{"formula": "zirconium monochloride", "case": "free-standing 2D crystal, -0.8% biaxial strain in its plane", "xc": "PBEsol", "work function φ [eV]": 3.88}
{"formula": "copper(II) oxide", "case": "free-standing 2D crystal, on the lattice of SnO", "xc": "PBEsol", "work function φ [eV]": 4.84}
{"formula": "NbWS3Se", "case": "free-standing 2D crystal", "xc": "PBEsol", "remark": "doubtful", "work function φ [eV]": 5.86}
{"formula": "CrSe2", "case": "sheet, +1% uniaxial strain in its plane, at right angles to a shortest lattice vector", "xc": "PBE", "work function φ [eV]": 5.54}
{"formula": "zirconium tin platinum telluride (Zr2SnPtTe8)", "case": "free-standing 2D crystal", "xc": "LDA", "work function φ [eV]": 5.00}
{"formula": "nickel(II) telluride", "case": "free-standing 2D crystal, +2.4% biaxial strain in its plane", "xc": "RPBE", "work function φ [eV]": 4.34}
{"formula": "MnFePBr", "case": "free-standing 2D crystal", "xc": "PBE", "remark": "doubtful", "work function φ [eV]": 5.15}
{"formula": "tantalum rhenium sulfide (Ta4ReS10)", "case": "free-standing 2D crystal", "xc": "r2SCAN+SOC", "work function φ [eV]": 5.84}
{"formula": "ordered NbTe1.5Se0.5", "case": "free-standing 2D crystal, on the lattice of Hf2Te3Se", "xc": "r2SCAN", "remark": "doubtful", "work function φ [eV]": 5.02}
{"formula": "ordered Hf0.5Zr0.5SnTe4", "case": "free-standing 2D crystal, +0.75% biaxial strain in its plane", "xc": "r2SCAN", "work function φ [eV]": 5.29}
{"formula": "TaMoSeTe3", "case": "free-standing 2D crystal, +0.5% uniaxial strain in its plane, at right angles to a shortest lattice vector", "xc": "rev-vdW-DF2", "remark": "doubtful", "work function φ [eV]": 4.96}
{"formula": "ferrous iodide", "case": "free-standing 2D crystal", "xc": "RPBE", "work function φ [eV]": 4.80}
{"formula": "MoSSe", "case": "free-standing 2D crystal", "xc": "PBEsol", "remark": "doubtful", "work function φ [eV]": 4.46}
{"formula": "vanadium diselenide", "case": "free-standing 2D crystal, +1.5% biaxial strain in its plane", "xc": "r2SCAN", "remark": "not the ground state; doubtful", "work function φ [eV]": 5.49}
{"formula": "niobium diselenide", "case": "free-standing 2D crystal", "xc": "r2SCAN", "work function φ [eV]": 5.71}
{"formula": "ZrSnS2Se2", "case": "free-standing 2D crystal", "xc": "rev-vdW-DF2", "remark": "doubtful", "work function φ [eV]": 6.36}
{"formula": "HfSnS2Se2", "case": "free-standing 2D crystal", "xc": "PBEsol", "remark": "doubtful", "work function φ [eV]": 5.92}
{"formula": "CrCoSeTe", "case": "free-standing 2D crystal", "xc": "PBE", "remark": "doubtful", "work function φ [eV]": 4.34}
{"formula": "ferrous bromide", "case": "free-standing 2D crystal, +1% biaxial strain in its plane", "xc": "LDA", "work function φ [eV]": 5.09}
{"formula": "zirconium vanadium tungsten telluride (Zr2VWTe8)", "case": "free-standing 2D crystal", "xc": "HSE06", "remark": "not the ground state; doubtful: this k-mesh is coarse for a metal", "work function φ [eV]": 4.95}
{"formula": "Nb3Se4S2", "case": "free-standing 2D crystal", "xc": "PBEsol", "work function φ [eV]": 5.06}
{"formula": "TiVO4", "case": "sheet, -1.5% uniaxial strain in its plane, at right angles to a shortest lattice vector", "xc": "WC", "work function φ [eV]": 6.26}
{"formula": "Ta3NbS8", "case": "sheet, +2% biaxial strain in its plane", "xc": "r2SCAN", "work function φ [eV]": 6.13}
{"formula": "Mn2S2Se", "case": "free-standing 2D crystal, on the lattice of Ti2S2Se", "xc": "PBE", "work function φ [eV]": 5.51}
{"formula": "HfZrSn2Se8", "case": "sheet, +2.4% uniaxial strain along a shortest lattice vector", "xc": "LDA", "work function φ [eV]": 6.02}
{"formula": "vanadium(III) oxybromide", "case": "free-standing 2D crystal, +2% biaxial strain in its plane", "xc": "revPBE", "work function φ [eV]": 5.15}
{"formula": "hafnium niobium sulfide (HfNbS4)", "case": "free-standing 2D crystal, -2% biaxial strain in its plane", "xc": "PBEsol", "work function φ [eV]": 5.39}
{"formula": "Hf2TaS2Se4", "case": "free-standing 2D crystal, -0.75% biaxial strain in its plane", "xc": "PBE", "work function φ [eV]": 5.03}
{"formula": "Ca2FeO3Cl", "case": "free-standing 2D crystal, -2% biaxial strain in its plane", "xc": "r2SCAN", "work function φ [eV]": 4.48}
{"formula": "TaTe2", "case": "sheet", "xc": "optB86b-vdW", "work function φ [eV]": 4.58}
{"formula": "C", "case": "sheet, +2.4% biaxial strain in its plane", "xc": "PBEsol", "remark": "doubtful", "work function φ [eV]": 4.51}
{"formula": "vanadium tin selenide (VSnSe4)", "case": "free-standing 2D crystal, +1.5% biaxial strain in its plane", "xc": "PW91", "work function φ [eV]": 5.76}